Computed values

ordered Sr0.5Ca0.5AgO2 (P-1, No. 2) by HLE17 → mean electron effective mass 0.47 electron masses
LiCu2AgCl4 (I-4, No. 82) by GGA-PBEsol → mean electron effective mass 0.31 electron masses
Fr3HF2 (P-3m1, No. 164) by GGA-PBEsol → mean electron effective mass 0.36 electron masses
MgPb2Sn2Se5 (Imm2) by LAK → mean electron effective mass 0.22 electron masses
LaY3Hf4O14 (R-3m) by GGA-PBEsol → mean electron effective mass 0.65 electron masses
RbLuO2 (P63/mmc) by BEEF-vdW → mean electron effective mass 0.39 electron masses
ordered GaP0.2As0.8 (I-4m2, No. 119) by WC → mean electron effective mass 0.04 electron masses
LaY2Sc3O9 (Cm) by GGA-PBEsol → mean electron effective mass 1.05 electron masses
AgHS (Aem2, No. 39), two-dimensional (2D) nanosheet, 1-layer-thick film by HISS → mean electron effective mass 0.40 electron masses
LaCrCl3F3 (Fmm2) by HSE06 (remark: doubtful) → mean electron effective mass 1.10 electron masses
K2SBr6 (Fm-3m, No. 225) by WC → mean electron effective mass 0.29 electron masses
In2Al3GaAs4Sb2 (P1, No. 1) by HSE06 → mean electron effective mass 0.08 electron masses